DFT results

Crystal	Symmetry	System	Functional	Remark	Result	lab value
WO3	#129	+2.25% [001]/[100] shear strain	hybrid DFT (HSE06)	-	calculated smallest direct gap 1.730 eV; energy relative to the unstrained cell 1.394 meV/atom; shear stress 1.415 GPa	unstrained WO3 (P21/c): smallest direct gap = 3.5 eV (direct optical gap, photoelectrochemical)
SnGa3Co4	#123	under uniaxial strain of -1.5% in the [100] direction	PET-OMAD-S (machine-learned potential)	-	energy relative to the unstrained cell 1.376 meV/atom; uniaxial stress, positive in tension -2.557 GPa	-
MnMg2Br6	#148	-	PBEsol+SOC	-	largest spin moment on one atom 4.398 μB; largest orbital moment on one atom, in size 0.011 μB	-
NiS2	#164	-	vdW-DF3-opt1	-	density of states within about 0.2 eV of the Fermi level 0.463 states/eV per atom; mean Fermi velocity 4.425 10⁵ m/s	-
In5AuY3	#189	-	DFT-PBEsol	-	formation energy -0.60 eV per atom	-
M'-YTaO4	P2/c	+2.4% shear strain between [010] and [001]	hybrid DFT (HSE06)	-	mean distance to the nearest neighbour 1.970 Å; shortest distance from Ta to its first shell of neighbours 1.863 Å; longest distance from Ta to its first shell of neighbours 2.205 Å	-
Ti3Al7	C2/m	-	OFR2	-	density of states within about 0.2 eV of the Fermi level 0.466 states/eV per atom	-
Ga5Al2As3Sb4	R3m	-	DFT-PBEsol	-	formation energy -0.17 eV per atom	-
TiMo4Se8Te2	#156	with the lattice vectors of Hf4TiSe8Te2	r²SCAN+rVV10	-	mean distance to the nearest neighbour 2.634 Å; mean distance from the Mo site to its 6 nearest neighbours 2.659 Å	-
InHf2N	#166	under uniaxial strain of +1% in the [11-20] direction	DFT-PBEsol	doubtful	mean Fermi velocity 4.420 10⁵ m/s	-
ScFe2Ga4	I4/mmm	at 4 GPa	DFT-PBEsol	-	density of states within about 0.2 eV of the Fermi level 0.602 states/eV per atom; spin polarisation near the Fermi level -6.37 %; largest spin moment on one atom 1.678 μB; magnetocrystalline anisotropy (positive for an easy axis) -0.092 meV/atom; magnetocrystalline anisotropy per volume (positive for an easy axis) -1.080 MJ/m³; orbital moment of the most magnetic element 0.040 μB	-
PdPt4MgSb	#123	(001) in-plane biaxial strain of -0.75%	hybrid DFT (HSE06)	-	density of states within about 0.2 eV of the Fermi level 0.242 states/eV per atom	-